{"formula": "InBN2", "sg": "P-4m2", "case": "at 4.5 GPa", "xc": "WC", "calculated VBM–CBM gap [eV]": 0.8}
{"formula": "WGeSi", "sg": "F222", "xc": "r2SCAN", "calculated VBM–CBM gap [eV]": 0.0}